Crystal & Symmetry & Method & Cell volume per atom [Å^3/atom] \\
\hline
AsCl6HgK & P312 & r²SCAN+rVV10 & 28.6 \\
C11H13BrN2O & P2_1 & r²SCAN+rVV10 & 9.6 \\
Ag2F8PbRh & P2/m & r2SCAN meta-GGA & 14.4 \\
CdCl2F2In2 & C2/m & r²SCAN+rVV10 & 22.8 \\
CsPbTl & Cm & r2SCAN meta-GGA & 44.8 \\
Cu6F11MgO & P1 & r2SCAN meta-GGA & 11.6 \\
Sr2Al2Ge2P & C2/m & r2SCAN meta-GGA & 24.3 \\
AgCr2O8Tb & I-4m2 & r2SCAN meta-GGA & 13.4 \\
TlAuPaTe3 & P21/m & r²SCAN+rVV10 & 32.8 \\
RuSnZr & P4/nmm & r2SCAN meta-GGA & 20.4 \\
Mg2VAu8 & C2/m & r2SCAN meta-GGA & 17.2 \\
O6Rb2Se2Zn & R-3m & r2SCAN meta-GGA & 15.9 \\
MgCoPdO4 & Imma & r²SCAN+U & 11.1 \\
CaLa4O13Si3 & P6_3 & r2SCAN meta-GGA & 13.7 \\
Br2Cl4K2W & I4/m & r²SCAN+U+rVV10 & 27.6 \\
CoK2O4Pb & I-4 & r²SCAN+U & 16.9 \\
MgFe2Mo2O8Cl2 & C2/m & r²SCAN+U & 16.7 \\
As4GeSr4 & P-43n & r²SCAN+rVV10 & 29.0 \\
TiMnGa & P63/mmc & r2SCAN meta-GGA & 15.0 \\
MnIn5Br8 & R3m & r²SCAN+U+rVV10 & 34.9 \\
Pt9RhZn2 & P4/mmm & r2SCAN meta-GGA & 14.8 \\
Ba2Bi3O2Sr5 & I4/mmm & r²SCAN+rVV10 & 31.2 \\
Fe3Pd5 & Cmmm & r2SCAN meta-GGA & 14.1 \\
BiCr2CuO8 & I-4m2 & r²SCAN+U & 13.2 \\
CsNa2RbS2 & P4mm & r²SCAN+rVV10 & 28.5 \\
Ca4GeSe5 & I4 & r²SCAN+rVV10 & 25.4 \\
Sc2HfCu & P4/mmm & r2SCAN meta-GGA & 20.1 \\
CsO3Sb & R-3 & r²SCAN+rVV10 & 18.5 \\
Tl3Tb2HoS6 & C2/m & r²SCAN+rVV10 & 25.7 \\
Ti2VZn2 & C2/m & r2SCAN meta-GGA & 15.2 \\
Ca2Cu4Mg3 & C2/m & r2SCAN meta-GGA & 19.8 \\
C6H14CuN8O10 & P-1 & r²SCAN+rVV10 & 9.0 \\